Computed values

| Formula | Space group | Case | Functional | E_f [eV] |
|---|---|---|---|---|
| CaFe2O4-type Al2MgO4 | - | neutral V_O defect, O-rich | DFT-r2SCAN | 7.29 |
| NiFeS4 | P21/c | neutral Ni vacancy, Ni-rich | DFT-r2SCAN | 1.98 |
| orthorhombic CaMnO4Sn | Imma, #74 | neutral V_O defect, O-rich | r2SCAN+U | 4.39 |
| rhombohedral HfO6Sr4 | R-3c, #167 | neutral V_O defect, O-rich | DFT-r2SCAN | 6.85 |
| monoclinic Cu2K2S4Zr | C2/m, #12 | neutral V_S defect, S-rich | r2SCANh | 3.33 |
| Li4GeS4 | Pnma | neutral S vacancy, S-rich | r2SCAN+rVV10 | 2.19 |
| monoclinic FeK2Li3O4 | P21/c, #14 | neutral V_O defect, O-rich | r2SCAN+U | 5.35 |
| tetragonal Al2GeN4Zn | I-42m, #121 | neutral V_Al defect, Al-rich | DFT-r2SCAN | 9.41 |
| Ba2NiScAsO3 | P4/nmm | neutral O vacancy, O-rich | DFT-r2SCAN | 6.04 |
| CaPbTi2O6 | Amm2 | neutral O vacancy, O-rich | DFT-r2SCAN | 4.98 |
| monoclinic Fe5Pd7 | C2/m, #12 | neutral V_Fe defect, Fe-rich | DFT-r2SCAN | 1.36 |
| VCrGeC | P-3m1 | neutral C vacancy, C-rich | DFT-r2SCAN | 1.66 |
| La3AgSn3 | C2/m | neutral Sn vacancy, Sn-rich | DFT-r2SCAN | 2.01 |
| tetragonal In4SbSe3 | I4/mmm, #139 | neutral V_In defect, In-rich | r2SCAN+rVV10 | 0.29 |
| tetragonal AgScTe2 | P-421m, #113 | neutral V_Ag defect, Ag-rich | r2SCAN+rVV10 | 0.20 |
| orthorhombic GaN2Ti4 | Cmcm, #63 | neutral V_N defect, N-rich | DFT-r2SCAN | 4.45 |
| defect chalcopyrite ZnGa2Te4 | I-4 | neutral Zn vacancy, Zn-rich | r2SCAN+rVV10 | 2.38 |
| Li3Mn2(P2O7)2 | P1 | neutral O vacancy, O-rich | r2SCAN+U | 4.31 |
| tetragonal AgAlGeSe4 | I-4, #82 | neutral V_Se defect, Se-rich | DFT-r2SCAN | 2.21 |
| rhombohedral Mg2Pt3Si | R-3m, #166 | neutral V_Pt defect, Pt-rich | DFT-r2SCAN | 1.97 |
| monoclinic BiCaO6SrY | P21, #4 | neutral V_Bi defect, Bi-rich | DFT-r2SCAN | 9.50 |
| orthorhombic BiSe3Tb | Pnma, #62 | neutral V_Se defect, Se-rich | r2SCAN+rVV10 | 2.13 |
| monoclinic Cr3Fe3Li4Nb2O16 | Cm, #8 | neutral V_Cr defect, Cr-rich | r2SCAN+U | 6.31 |
| rhombohedral AsCuGeS | R3m, #160 | neutral V_Cu defect, Cu-rich | DFT-r2SCAN | 0.61 |